## LaMgPdCu (#160)
r²SCAN results
states at the Fermi level: 0.53 per eV per atom